Nb6VAl (Pm-3), Hf_{V} center, 1 in 4 by r2SCAN meta-GGA -> substitutional energy 0.22 eV